First-principles data

Compound & Space group & System & Method & Remark & ΔE$_{f}$ [eV] \\
\hline
RuPd$_{5}$GeSi$_{2}$ & Amm2 & neutral silicon monovacancy, 36-atom supercell, referenced to the pure elements & PBEsol & - & 3.02 \\
In$_{2}$Ga$_{3}$P$_{5}$ & I$\bar{4}$m2 & neutral gallium monovacancy (site 2 of 2), 30-atom supercell, referenced to the pure elements & PET-OMat-S (machine-learned potential) & - & 4.23 \\
MoCo$_{2}$Ni & I4/mmm & neutral antisite molybdenum on the nickel sublattice, 32-atom supercell, referenced to the pure elements & SevenNet-0 (machine-learned potential) & doubtful: the cells may differ in a second way, such as a distortion that only some of them made, so their differences needn't come from the stated change & 0.56 \\
LaPd$_{4}$P$_{2}$ & P4$_{2}$/mnm & neutral interstitial nitrogen atom, 28-atom supercell, referenced to the pure elements & BEEF-vdW & doubtful: it includes the strain energy of another functional's geometry & 0.57 \\
NaYO$_{2}$ (sodium yttrium oxide) & C2/c & neutral interstitial lithium atom, 32-atom supercell, referenced to the pure elements & HSE06 & doubtful: it includes the strain energy of another functional's geometry & 3.05 \\
MnFe$_{4}$Co$_{3}$ & R$\bar{3}$m & neutral manganese monovacancy, 32-atom supercell, referenced to the pure elements & r2SCAN & - & 2.60 \\
Zr3Ru2Si4 & C2/m & neutral Si vacancy (9-fold site), 27-atom cell, from the pure elements & HSE06 & doubtful: it includes the strain energy of another functional's geometry & 3.67 \\
CaLa$_{3}$Te$_{4}$ & P6$_{3}$/mmc & neutral antisite lanthanum on the calcium sublattice, 64-atom supercell, referenced to the pure elements & MACE-MPA-0 (machine-learned potential) & - & -0.10 \\